{"formula": "Rb2Hg2TeO6", "sg": "C2/m, no. 12", "xc": "r2SCAN", "Hg quadrupolar coupling magnitude [MHz]": 297, "max. NQR freq. (Hg) [MHz]": 153}
{"formula": "MgHfPt4Si2", "sg": "Amm2, no. 38", "xc": "r2SCAN", "Hf quadrupolar coupling magnitude [MHz]": 800}
{"formula": "MnIrZn4", "sg": "Cmcm, no. 63", "xc": "r2SCAN", "Ir quadrupolar coupling magnitude [MHz]": 265, "max. NQR freq. (Ir) [MHz]": 132}
{"formula": "Ba2AuGa3Al4", "sg": "P-4m2, no. 115", "xc": "r2SCAN", "Au quadrupolar coupling magnitude [MHz]": 181, "max. NQR freq. (Au) [MHz]": 90.7}
{"formula": "La6RuAu2O", "sg": "P21/c, no. 14", "xc": "r2SCAN", "Au quadrupolar coupling magnitude [MHz]": 205, "max. NQR freq. (Au) [MHz]": 112}
{"formula": "Rb2Hg2Bi", "sg": "Immm, no. 71", "xc": "r²SCAN+rVV10", "Hg quadrupolar coupling magnitude [MHz]": 361, "max. NQR freq. (Hg) [MHz]": 182}
{"formula": "Cu4AuZn4", "sg": "I4/mmm, no. 139", "xc": "r2SCAN", "Au quadrupolar coupling magnitude [MHz]": 43.4, "max. NQR freq. (Au) [MHz]": 21.7}
{"formula": "Sc2IrPd3Si4", "sg": "P-4m2, no. 115", "xc": "r2SCAN", "Ir quadrupolar coupling magnitude [MHz]": 129, "max. NQR freq. (Ir) [MHz]": 64.4}
{"formula": "Ca3HgI8", "sg": "R-3m, no. 166", "xc": "r²SCAN+rVV10", "Hg quadrupolar coupling magnitude [MHz]": 1.82, "max. NQR freq. (Hg) [MHz]": 0.933}
{"formula": "CaIrSb2", "sg": "P4/nmm, no. 129", "xc": "r2SCAN", "Ir quadrupolar coupling magnitude [MHz]": 77.9, "max. NQR freq. (Ir) [MHz]": 38.9}
{"formula": "C10H17AuCuN6O", "sg": "P-1, no. 2", "xc": "r²SCAN+rVV10", "Au quadrupolar coupling magnitude [MHz]": 864, "max. NQR freq. (Au) [MHz]": 432}
{"formula": "CuHgPO4", "sg": "C2/m, no. 12", "xc": "r2SCAN", "Hg quadrupolar coupling magnitude [MHz]": 388, "max. NQR freq. (Hg) [MHz]": 200}
{"formula": "LaAuAl", "sg": "Pnma", "xc": "r2SCAN", "Au quadrupolar coupling magnitude [MHz]": 115, "max. NQR freq. (Au) [MHz]": 62.2}
{"formula": "SrIr2Ge2", "sg": "I4/mmm", "xc": "r2SCAN", "Ir quadrupolar coupling magnitude [MHz]": 67.8, "max. NQR freq. (Ir) [MHz]": 33.9}
{"formula": "Ba2Pd4AuGa3", "sg": "P-4m2, no. 115", "xc": "r2SCAN", "Au quadrupolar coupling magnitude [MHz]": 105, "max. NQR freq. (Au) [MHz]": 52.6}
{"formula": "TlPbIrO4", "sg": "Imma", "xc": "r2SCAN", "Ir quadrupolar coupling magnitude [MHz]": 141, "max. NQR freq. (Ir) [MHz]": 72.7}